## the reaction MoH2Cp2* → MoH2(cyclo[CCHCHCHCH])(Cp)* + H* on Mo(110) precovered with 4.6 H per nm², 1.75 nm² cell
harmonic transition-state theory on rev-vdW-DF2 results
remark: this method missed its lab check on clean surfaces' barriers; may be too fast, as any rise to the separated fragments isn't counted
log10(kf/s⁻¹) at 200 °C: 5.0
log10(kf/s⁻¹) at 300 °C: 6.5
log10(kf/s⁻¹) at 400 °C: 7.5
log10 of the unblocked reaction probability per gas-surface encounter at 300 °C (no blocking by the layer): 0.0

## LiAl in amorphous form, melt-quench model
PBEsol results
remark: a learned potential made the glass
gravimetric density: 1.63 g cm⁻³
volume change from the Fd-3m crystal with as many atoms (uncertain by 0.5 points or more): 8.4 %

## rock-salt YBi [Fm-3m]
RPBE + Boltzmann transport with electron-phonon scattering results
remark: the same calculation in r2SCAN missed its lab check on Hall coefficients for a constant mean free path; without dispersion, so weakly bound layers or chains may lie too far apart
normal Hall coefficient at 295 K (low field, negative for n-type conduction): 13.4 ×10⁻¹⁰ m³/C
Hall mobility limited by electron-phonon scattering at T = 295 K: 51 cm² V⁻¹ s⁻¹

## gas-phase reaction of W(PF3) with a free electron to produce W and the PF3⁻ anion
ωB97M-V//ωB97X-D3(BJ) results
remark: not checked against measurements; includes a large, rough spin-orbit shift; a ground state's spin is unsure
0 K thermochemical limit for the reaction: 1.15 eV

## gas-phase dissociative ionization e⁻ + Ru(NMe2)2 → Ru(NMe2)⁺ + NMe2 + 2 e⁻
r2SCAN-D4//ωB97X-D3(BJ) results
remark: not checked against measurements; a ground state's spin is unsure
0 K thermochemical limit for the reaction: 9.59 eV

## isolated Ir adatom at a close-packed step of the Ir(100) surface
r2SCAN+rVV10 results
remark: this method missed its lab check on metal adatoms
adsorption energy at the step foot, relative to the free atom (negative = bound): -7.192 eV

## atomic H adsorbed on Al-terminated θ-CuAl2(001) precovered with 2.7 (Cp) per nm², 1.83 nm² surface supercell
RPBE//rev-vdW-DF2 results
remark: the same calculation in rev-vdW-DF2 missed its lab check on clean surfaces; the clean surface's cell may differ in width
change in adsorbate binding energy from the clean surface (positive = weakened, negative = strengthened): 0.16 eV

## GeAsSe [Pnna], interstitial O, with the pure elements as reservoirs
rev-vdW-DF2 with HSE06 band edges results
remark: a lower state may be missing; not checked against measurements
ΔHf (EF = E_VBM + Eg/2): -0.99 eV
equilibrium charge state for a mid-gap Fermi level: 0.00 e

## the reaction Al(C2H5)2Cl* → Al(C2H5)Cl* + C2H5* on Al/Ni-terminated NiAl(110)
optB88-vdW//rev-vdW-DF2 results
remark: the same calculation in rev-vdW-DF2 missed its lab check
forward barrier Ea,fwd, referenced to the adsorbed reactant: 0.26 eV
TS energy vs. gas-phase reactant: -1.15 eV

## an isolated pair of neutral Ca and Sr atoms, lowest electronic state found, relative to the separate atoms
scalar-relativistic LDA results
remark: not checked against measurements
pair interaction energy at an interatomic distance of 0.25 Å: 8198.6 eV
pair interaction energy at an interatomic distance of 0.3 Å: 5379.1 eV
pair interaction energy at an interatomic distance of 0.35 Å: 3746.0 eV
pair interaction energy at an interatomic distance of 0.4 Å: 2624.4 eV
pair interaction energy at an interatomic distance of 0.45 Å: 1856.3 eV
pair interaction energy at an interatomic distance of 0.5 Å: 1355.5 eV

## vacancy-compensated In-doped HfO2 (monoclinic, P21/c) with 6.25% In on cation sites and 1.56% vacancies on O sites, on a (001) polar-phase template at 0% epitaxial strain, in its own energetically favored orientation, one Hf30In2O63 quasirandom configuration
r2SCAN+rVV10 results
In effective coordination number: 6.1
average bond distance of In to its bonded neighbors: 2.170 Å
Hf effective coordination number: 6.7
average bond distance of Hf to its bonded neighbors: 2.123 Å
O effective coordination number: 3.4
average bond distance of O to its bonded neighbors: 2.125 Å

## Pt9Cu3B5 [P-62m], relaxed using the r2SCAN functional
r²SCAN results
areal ballistic conductance for transport normal to the (0001) plane: 0.496 ×10¹⁵ S/m²
areal ballistic conductance for transport normal to the (10-10) plane: 0.168 ×10¹⁵ S/m²
areal ballistic conductance for transport normal to the (11-20) plane: 0.164 ×10¹⁵ S/m²
areal ballistic conductance for transport normal to the (10-11) plane: 0.466 ×10¹⁵ S/m²

## hydroxylated ZrO2(-111) in the monoclinic phase, with 4.5 bridging OH/nm², reaction Ru(chd)(CO)3 → RuC9H8O3* (in which its C bonds to the surface's O; Ru(chd)(CO)3 = tricarbonyl(1,3-cyclohexadiene)ruthenium), 1.33 nm² surface unit cell
rev-vdW-DF2//r2SCAN+rVV10 results
remark: r2SCAN+rVV10 missed its lab check on barriers
barrier height measured from the adsorbed state: 0.91 eV
transition-state energy relative to the separated reactants: 0.25 eV

## one Zn atom replacing one Si atom 4.1 Å under the Si-terminated (10-12) face of NbSi2
BEEF-vdW on rescaled rev-vdW-DF2 geometries results
remark: the same calculation in rev-vdW-DF2 missed its lab check on pure metals
formation energy of substitutional Zn on the Si site (referenced to the elemental solids): 1.20 eV

## CH2NH2 adsorbed on the Si-terminated C54 TiSi2(111) surface
rev-vdW-DF2 results
Bader net charge Q_ads: -0.60 e
work-function difference between the surface with and without the adsorbate, one adsorbate per 1.36 nm²: -0.55 eV
highest harmonic vibrational frequency of the adsorbate: 3408 1/cm

## O2 as a molecular interstitial in an amorphous oxide with cation composition In:Zn = 1:5, at a site beside a void where it rests at charge 0 as a triplet O2 molecule, with O bonded to Zn at 2.35 Å, Zn at 2.46 Å, and O bonded to Zn at 2.43 Å
HISS results
remark: a learned potential made the glass; not checked against measurements, and a related check on crystals missed; one site in one model
effective correlation energy U_eff: 0.07 eV